According to r2SCAN with HSE06 band edges, Ge on N's site in orthorhombic MgGeN2 [Pna21] (site 4a at 0.1 0.14 0.41, in the growth that favours it most) (remark: further charges may be stable) has a formation energy with the Fermi level at midgap of 4.60 eV.
At the r2SCAN with HSE06 band edges level, a calcium vacancy in Ca3Al2O6 [No. 139] (site 4e at 0 0 0.18, in the growth that favours it most) (remark: further charges may be stable) shows a formation energy with the Fermi level at midgap of 0.06 eV.
According to r2SCAN with HSE06 band edges, samarium on the gallium site in hexagonal Ga2S3 (site 6a at 0.01 0.33 0, in the growth that favours it most) has a formation energy with the Fermi level at midgap of 1.50 eV.
At the r2SCAN+rVV10 with HSE06 band edges level, a hydrogen interstitial in AgCu2TaSe4 [No. 111] (in the growth that favours it most) shows a formation energy with the Fermi level at midgap of 2.05 eV.
According to r2SCAN with HSE06 band edges, a silicon-on-phosphorus antisite defect in chalcopyrite MgSiP2 [No. 122] (in the growth that favours it most) has a formation energy with the Fermi level at midgap of 1.79 eV.
According to r2SCAN+rVV10 with HSE06 band edges, a selenium vacancy in 3R-WSe2 [No. 160] (site 3a at 0 0 0.25, in the growth that favours it most) has a formation energy with the Fermi level at midgap of 2.13 eV.
According to r2SCAN with HSE06 band edges, O vacancy in Tm4O4(BO3)Cl [P21/c] (site 4e at 0.08 0.62 0.59, in the growth that favours it most) (remark: further charges may be stable) has a formation energy with the Fermi level at midgap of 0.59 eV.
According to r2SCAN+rVV10 with HSE06 band edges, a sulfur-on-molybdenum antisite defect in 2H-MoSeS [No. 186] (in the growth that favours it most) (remark: further charges may be stable) has a formation energy with the Fermi level at midgap of 3.85 eV.
At the r2SCAN with HSE06 band edges level, samarium on the cadmium site in AgCd2AlO4 [No. 121] (in equilibrium with the phases into which the crystal would decompose) shows a formation energy with the Fermi level at midgap of 0.41 eV.
At the r2SCAN+rVV10 with HSE06 band edges level, Mg on Hg's site in MgHg3Se4 [P-43m] (in the growth that favours it most) shows a formation energy with the Fermi level at midgap of -0.01 eV.
According to r2SCAN with HSE06 band edges, iron on the magnesium site in MgHgZn2S4 [No. 121] (in the growth that favours it most) has a formation energy with the Fermi level at midgap of 0.16 eV.
At the r2SCAN with HSE06 band edges level, Nd on Ag's site in Ag6Mo10O33 [P-1] (site 2i at 0.16 0.48 0.21, in equilibrium with the phases into which the crystal would decompose) (remark: further charges may be stable) shows a formation energy with the Fermi level at midgap of 0.33 eV.
According to r2SCAN with HSE06 band edges, an oxygen vacancy in TiSn2O4 [No. 135] (site 8g at 0.34 0.84 0.25, in the growth that favours it most) (remark: further charges may be stable) has a formation energy with the Fermi level at midgap of 1.29 eV.
According to r2SCAN with HSE06 band edges, an oxygen vacancy in Ca2BiGaO6 [No. 14] (site 4e at 0.26 0.7 0.05, in equilibrium with the phases into which the crystal would decompose) (remark: further charges may be stable) has a formation energy with the Fermi level at midgap of 0.90 eV.
At the r2SCAN+rVV10 with HSE06 band edges level, samarium on the silver site in K2AgSbS4 [No. 34] (site 2a at 0 0 0.51, in the growth that favours it most) (remark: further charges may be stable) shows a formation energy with the Fermi level at midgap of 2.68 eV.
According to r2SCAN+rVV10 with HSE06 band edges, aluminum on the tellurium site in Te2O3F2 [No. 2] (site 2i at 0.12 0.4 0.22, in the growth that favours it most) (remark: further charges may be stable) has a formation energy with the Fermi level at midgap of 2.37 eV.